At the HSE06 level, the C interstitial near the SiO2/4H-SiC(1-100) interface (0.2 Å into the 4H-SiC from interface 1, bonded to 1 C + 1 O at charge +2, bonded to 1 C + 1 O + 1 Si at charge -4) (remark: one site in one model) shows a net spin moment (charge state 0) of 0.00 μB, a length of the C atom's shortest bond, to C (charge state 0) of 1.334 Å and an intrinsic atomic orbital (IAO) charge of the C atom (charge state 0) of -0.79 e. At the HSE06 level, Au on Se's site in free-standing monolayer 2H-WSe2 (remark: such sites, shapes and spins missed their lab check) shows a net spin moment (charge -1) of 2 μB, a distance from the Au atom to its nearest neighbour, W (charge -1) of 2.73 Å and a Bader charge of the Au atom (charge -1) of -0.37 e. According to HSE06, a Ga dangling bond (backed by three N) with added O near the interface of SiO2 on the polar faces of GaN (in the GaN, 0.6 Å away from interface 1 with SiO2, gallium face (0001)) (remark: one site in one model; the passivant also bonds to other atoms) has a net spin moment (charge state -1) of 0.00 μB, a length of the O atom's shortest bond, to Ga (charge state -1) of 1.947 Å and an intrinsic atomic orbital (IAO) charge of the O atom (charge state -1) of -0.76 e. At the HSE06 level, an O vacancy with 2 N in place of 2 O beside it near the interface of amorphous SiO2 on amorphous InGaZnO4 (model 2) (6.6 Å into the amorphous InGaZnO4 from interface 1) (remark: one site in one model) shows a net spin moment (charge state 0) of 0.00 μB. According to HSE06, Ti on W's site beside a vacancy of S in free-standing monolayer 2H-WS2 (remark: the spin is unsure; such sites, shapes and spins missed their lab check) has a net spin moment (charge +1) of 3 μB and a net spin moment (charge 0) of 0.0 μB. At the HSE06 level, oxygen-vacancy–hydrogen complex near the interface of an amorphous HfO2 film on amorphous In3GaZn2O8 (0.5 Å into the a-In3GaZn2O8 from interface 1) (remark: one site in one model; the passivant doesn't stay bonded at the defect) shows a net spin moment (charge state +3) of 0.00 μB, a length of the H atom's shortest bond, to O (charge state +3) of 0.969 Å and an intrinsic atomic orbital (IAO) charge of the H atom (charge state +3) of 0.36 e. At the HSE06 level, substrate-free 1L 2H-MoTe2 containing an intralayer Si interstitial (remark: such sites, shapes and spins missed their lab check) shows a net spin moment (charge +1) of 1 μB, a distance from the Si atom to its nearest neighbour, Mo (charge +1) of 2.32 Å, a Bader charge of the Si atom (charge +1) of 0.67 e, a net spin moment (charge 0) of 0.0 μB, a distance from the Si atom to its nearest neighbour, Mo (charge 0) of 2.36 Å and a Bader charge of the Si atom (charge 0) of 0.86 e. According to HSE06, Sn adatom on free-standing monolayer h-BN (remark: such sites, shapes and spins missed their lab check) has a net spin moment (charge +2) of 0.0 μB, a distance from the Sn atom to its nearest neighbour, N (charge +2) of 2.43 Å, a Bader charge of the Sn atom (charge +2) of 1.37 e, a net spin moment (charge +1) of 1 μB, a distance from the Sn atom to its nearest neighbour, N (charge +1) of 2.58 Å and a Bader charge of the Sn atom (charge +1) of 0.76 e. According to r2SCAN+rVV10, one Xe atom on free-standing monolayer h-BN with a triangular nine-atom hole (six B and three N) whose 9 rim atoms each carry one H (physisorbed configuration) has a net spin moment of 0.00 μB. According to r2SCAN, an interstitial Au solute atom in amorphous Si:H with c_H = 10 at.% (q = +1, average of the lowest-energy sites of the cells) (remark: a learned potential made the glass) has a net spin moment of 0 μB. According to HSE06, interstitial H near the interface of amorphous HfO2 on amorphous In2O3 (1.7 Å into the amorphous In2O3 from interface 2, bonded to 1 O at charge +1, bonded to 2 In at charge -1) (remark: one site in one model) has a net spin moment (charge state -1) of 0.00 μB, a length of the H atom's shortest bond, to In (charge state -1) of 1.717 Å and an intrinsic atomic orbital (IAO) charge of the H atom (charge state -1) of -0.17 e. At the HSE06 level, V_O defect in the interface region of a-Al2O3 on a-In3GaZn2O8 (interface 1, depth 5.4 Å into a-In3GaZn2O8, CN(In) = 3, CN(Zn) = 1) (remark: one site in one model; a charge may be bound only by the small cell) shows a net spin moment (charge state +1) of 1 μB, a shortest distance across the vacancy, In-Zn (charge state +1) of 3.22 Å and a largest Hirshfeld spin of one atom, on In (charge state +1) of 0.10 μB. According to HSE06, V_O defect in the interface region of a-Al2O3 on a-InGaZnO4 (interface 1, depth 2.4 Å into a-InGaZnO4, CN(Ga) = 2, CN(Zn) = 1) (remark: one site in one model) has a net spin moment (charge state 0) of 0.00 μB and a shortest distance across the vacancy, Ga-Zn (charge state 0) of 2.50 Å. At the HSE06 level, H_i near the Al2O3/Al0.25Ga0.75N(0001) interface (1.2 Å from interface 1 into the amorphous Al2O3 layer, Ga-polar Al0.25Ga0.75N(0001) in contact with a-Al2O3, +1 charge state bonded to 1 O, -1 charge state bonded to 1 Al) (remark: one site in one model) shows a net spin moment (charge state +1) of 0.00 μB, a length of the H atom's shortest bond, to O (charge state +1) of 0.973 Å and an intrinsic atomic orbital (IAO) charge of the H atom (charge state +1) of 0.39 e. At the HSE06 level, a Si dangling bond (backed by two Si and one O) near the interface of SiO2 on Si(001) (model 3) (0.8 angstroms inside the silicon from interface 2) (remark: one site in one model) shows a net spin moment (charge state +1) of 0.00 μB, a length of the Si atom's shortest bond, to O (charge state +1) of 1.591 Å and an intrinsic atomic orbital (IAO) charge of the Si atom (charge state +1) of 0.89 e. According to HSE06, an adatom of Sb on free-standing monolayer 2H-MoS2 (remark: such sites, shapes and spins missed their lab check) has a net spin moment (charge +1) of 2 μB, a distance from the Sb atom to its nearest neighbour, S (charge +1) of 2.48 Å, a height of the Sb atom above the sheet's outer atomic plane (charge +1) of 2.44 Å, a Bader charge of the Sb atom (charge +1) of 0.66 e, a net spin moment (charge 0) of 3 μB and a distance from the Sb atom to its nearest neighbour, S (charge 0) of 3.93 Å.